[vdW-DF-cx] BAl₃N₂As₂ (space group Cmm2, no. 35): formation energy per atom = -0.50 eV per atom
[r2SCAN] In₂YLaO₆ (space group P4/mmm, no. 123): formation energy per atom = -2.39 eV per atom
[SevenNet-l3i5 (machine-learned potential)] C15 Mn₂U: formation energy per atom = -0.05 eV per atom
[r²SCAN+rVV10] Y2Cu4Bi5 (space group I4/mmm): formation energy per atom = -0.25 eV per atom
[PBEsol+D3] AlGa₂Sb₃ (space group Cm, no. 8) (remark: doubtful: it includes the strain energy of another functional's geometry): formation energy per atom = -0.11 eV per atom
[r²SCAN+rVV10] PtSrO₃ (space group P6₃/mmc, no. 194): formation energy per atom = -1.66 eV per atom
[PET-OMat-S (machine-learned potential)] CuAu₂CoGe₂ (space group Immm, no. 71): formation energy per atom = 0.04 eV per atom
[r²SCAN+SOC] InHg₂AuS₄ (space group Pmn2₁, no. 31) (remark: doubtful: it includes the strain energy of another functional's geometry): formation energy per atom = -0.35 eV per atom
[PBEsol] SnLi₂Ni₅ (space group I4/mmm, no. 139): formation energy per atom = -0.02 eV per atom
[MACE-MPA-0 (machine-learned potential)] Au₂Ca₅ (space group C2/c, no. 15): formation energy per atom = -0.56 eV per atom
[r2SCAN] L12 Cu₃Pd: formation energy per atom = -0.10 eV per atom
[r2SCAN] Rh3Zn2Sb (space group P-3m1): formation energy per atom = -0.48 eV per atom
[HSE06] Ni₆Pt₂Fe (space group C2/m, no. 12) (remark: doubtful: it includes the strain energy of another functional's geometry): formation energy per atom = -0.20 eV per atom
[WC] AgMo (space group R3̄m, no. 166): formation energy per atom = 0.49 eV per atom
[r2SCAN] Zn₃HgMgS₅ (space group Imm2, no. 44): formation energy per atom = -0.94 eV per atom
[r2SCAN] CrSrF₆ (space group R3̄m, no. 166): formation energy per atom = -3.32 eV per atom